DFT results

The (210) surface of ZrRuP (Pnma) was studied in learned potential, on a structure that it relaxed and DFT didn't, where its adsorption energy of atomic hydrogen with the structure optimized and evaluated by a machine-learning potential equals -0.87 eV, its adsorption energy of atomic nitrogen with the structure optimized and evaluated by a machine-learning potential equals -0.58 eV and its MLIP adsorption energy difference (H minus N) at MLIP-optimized geometries equals -0.29 eV. Within learned potential, on a structure that it relaxed and DFT didn't, the (001) facet of NdRh₂Sb₂ (P4/nmm) is found to have an adsorption energy of atomic hydrogen with the structure optimized and evaluated by a machine-learning potential of -0.01 eV, an E_ads(CH₃) from MLIP relaxation of 0.69 eV and an adsorption energy difference E_ads(H) − E_ads(CH₃) from MLIP relaxations of -0.69 eV. The (11-21) facet of LuAgPb (P-62m) was studied in PET-MAD, on a structure that it relaxed and DFT didn't, where its adsorption energy of atomic hydrogen with the structure optimized and evaluated by a machine-learning potential equals -0.93 eV, its E_ads(OH) from MLIP relaxation equals -2.57 eV and its adsorption energy difference E_ads(H) − E_ads(OH) from MLIP relaxations equals 1.64 eV. The (001) facet of Rh₃Te₈ (P2/m) was studied in PET-MAD, on a structure that it relaxed and DFT didn't, where its adsorption energy of atomic hydrogen with the structure optimized and evaluated by a machine-learning potential equals 0.32 eV, its E_ads(CO) from MLIP relaxation equals -0.04 eV and its adsorption energy difference E_ads(H) − E_ads(CO) from MLIP relaxations equals 0.36 eV. The (110) facet of Au₂TlP₂ (Cmcm) was studied in PET-MAD, on a structure that it relaxed and DFT didn't, where its adsorption energy of atomic hydrogen with the structure optimized and evaluated by a machine-learning potential equals -0.24 eV, its adsorption energy of atomic sulfur with the structure optimized and evaluated by a machine-learning potential equals -0.55 eV and its MLIP adsorption energy difference (H minus S) at MLIP-optimized geometries equals 0.31 eV. The (001) surface of Ba2Sc3Rh9 (Immm) was studied in learned potential, on a structure that it relaxed and DFT didn't, where its adsorption energy of atomic hydrogen with the structure optimized and evaluated by a machine-learning potential equals -0.60 eV, its adsorption energy of atomic nitrogen with the structure optimized and evaluated by a machine-learning potential equals -0.11 eV and its MLIP adsorption energy difference (H minus N) at MLIP-optimized geometries equals -0.49 eV. The (001) facet of ZrFe₂Si₂ (I4/mmm) was studied in learned potential, on a structure that it relaxed and DFT didn't, where its adsorption energy of atomic hydrogen with the structure optimized and evaluated by a machine-learning potential equals -0.68 eV, its adsorption energy of atomic nitrogen with the structure optimized and evaluated by a machine-learning potential equals -1.16 eV and its MLIP adsorption energy difference (H minus N) at MLIP-optimized geometries equals 0.48 eV. Within PET-MAD, on a structure that it relaxed and DFT didn't, the (110) surface of Y3Cu4Sn4 (Immm) is found to have an adsorption energy of atomic hydrogen with the structure optimized and evaluated by a machine-learning potential of -0.07 eV. Within learned potential, on a structure that it relaxed and DFT didn't, the (100) facet of LaPtSi₃ (I4mm) is found to have an adsorption energy of atomic hydrogen with the structure optimized and evaluated by a machine-learning potential of -0.12 eV, an E_ads(CH₃) from MLIP relaxation of 0.36 eV and an adsorption energy difference E_ads(H) − E_ads(CH₃) from MLIP relaxations of -0.48 eV. The (001) facet of PrRu₂P₂ (I4/mmm) was studied in learned potential, on a structure that it relaxed and DFT didn't, where its adsorption energy of atomic hydrogen with the structure optimized and evaluated by a machine-learning potential equals -0.48 eV, its E_ads(CH₃) from MLIP relaxation equals 0.14 eV and its adsorption energy difference E_ads(H) − E_ads(CH₃) from MLIP relaxations equals -0.62 eV. Within PET-MAD, on a structure that it relaxed and DFT didn't, the (210) facet of NbRhP (Pnma) is found to have an adsorption energy of atomic hydrogen with the structure optimized and evaluated by a machine-learning potential of -0.58 eV, an adsorption energy of atomic sulfur with the structure optimized and evaluated by a machine-learning potential of -2.04 eV and a MLIP adsorption energy difference (H minus S) at MLIP-optimized geometries of 1.47 eV. Within learned potential, on a structure that it relaxed and DFT didn't, the (103) facet of ErNi₂Ge₂ (I4/mmm) is found to have an adsorption energy of atomic hydrogen with the structure optimized and evaluated by a machine-learning potential of -0.03 eV, an E_ads(CH₃) from MLIP relaxation of 0.56 eV and an adsorption energy difference E_ads(H) − E_ads(CH₃) from MLIP relaxations of -0.59 eV. Within learned potential, on a structure that it relaxed and DFT didn't, the (001) facet of Gd₅Ru₂P₅ (I4/mmm) is found to have an adsorption energy of atomic hydrogen with the structure optimized and evaluated by a machine-learning potential of -0.39 eV, an E_ads(CH₃) from MLIP relaxation of 0.26 eV and an adsorption energy difference E_ads(H) − E_ads(CH₃) from MLIP relaxations of -0.64 eV. Within learned potential, on a structure that it relaxed and DFT didn't, the (112) surface of LaPtSi (I41md) is found to have an adsorption energy of atomic hydrogen with the structure optimized and evaluated by a machine-learning potential of -0.55 eV, an E_ads(CH₃) from MLIP relaxation of 0.04 eV and an adsorption energy difference E_ads(H) − E_ads(CH₃) from MLIP relaxations of -0.59 eV. Within learned potential, on a structure that it relaxed and DFT didn't, the (10-11) facet of NiAs-type VP is found to have an adsorption energy of atomic hydrogen with the structure optimized and evaluated by a machine-learning potential of -1.09 eV. The (010) surface of Hf2V2AsP (Cmmm) was studied in PET-MAD, on a structure that it relaxed and DFT didn't, where its adsorption energy of atomic hydrogen with the structure optimized and evaluated by a machine-learning potential equals -0.26 eV. Within PET-MAD, on a structure that it relaxed and DFT didn't, the (111) facet of L12 Pt₃Sn (Pm-3m) is found to have an adsorption energy of atomic hydrogen with the structure optimized and evaluated by a machine-learning potential of -0.46 eV, an adsorption energy of atomic sulfur with the structure optimized and evaluated by a machine-learning potential of -1.21 eV and a MLIP adsorption energy difference (H minus S) at MLIP-optimized geometries of 0.75 eV. The (0001) surface of Re2RuOs2 (P63/mmc) was studied in PET-MAD, on a structure that it relaxed and DFT didn't, where its adsorption energy of atomic hydrogen with the structure optimized and evaluated by a machine-learning potential equals -0.45 eV, its adsorption energy of atomic nitrogen with the structure optimized and evaluated by a machine-learning potential equals -0.82 eV and its MLIP adsorption energy difference (H minus N) at MLIP-optimized geometries equals 0.37 eV. The (0001) facet of GdNi₅ (P6/mmm) was studied in learned potential, on a structure that it relaxed and DFT didn't, where its adsorption energy of atomic hydrogen with the structure optimized and evaluated by a machine-learning potential equals -0.89 eV, its adsorption energy of atomic nitrogen with the structure optimized and evaluated by a machine-learning potential equals -0.44 eV and its MLIP adsorption energy difference (H minus N) at MLIP-optimized geometries equals -0.45 eV. The (10-10) surface of Ni2BiSb (P-6m2) was studied in learned potential, on a structure that it relaxed and DFT didn't, where its adsorption energy of atomic hydrogen with the structure optimized and evaluated by a machine-learning potential equals -0.28 eV, its adsorption energy of atomic oxygen with the structure optimized and evaluated by a machine-learning potential equals 1.37 eV and its MLIP adsorption energy difference (H minus O) at MLIP-optimized geometries equals -1.65 eV. Within PET-MAD, on a structure that it relaxed and DFT didn't, the (11-20) facet of Ni₂In₃ (P-3m1) is found to have an adsorption energy of atomic hydrogen with the structure optimized and evaluated by a machine-learning potential of -0.48 eV, an E_ads(CO) from MLIP relaxation of -1.64 eV and an adsorption energy difference E_ads(H) − E_ads(CO) from MLIP relaxations of 1.16 eV. Within PET-MAD, on a structure that it relaxed and DFT didn't, the (110) facet of PaAu₂Sn (Fm-3m) is found to have an adsorption energy of atomic hydrogen with the structure optimized and evaluated by a machine-learning potential of -0.12 eV. Within learned potential, on a structure that it relaxed and DFT didn't, the (001) surface of Nd2NiPbSb (Pmm2) is found to have an adsorption energy of atomic hydrogen with the structure optimized and evaluated by a machine-learning potential of -0.25 eV, an E_ads(CH₃) from MLIP relaxation of 0.72 eV and an adsorption energy difference E_ads(H) − E_ads(CH₃) from MLIP relaxations of -0.96 eV. The (001) facet of RhCu₂Be₂ (I4/mmm) was studied in learned potential, on a structure that it relaxed and DFT didn't, where its adsorption energy of atomic hydrogen with the structure optimized and evaluated by a machine-learning potential equals -0.01 eV, its adsorption energy of atomic nitrogen with the structure optimized and evaluated by a machine-learning potential equals -0.25 eV and its MLIP adsorption energy difference (H minus N) at MLIP-optimized geometries equals 0.23 eV.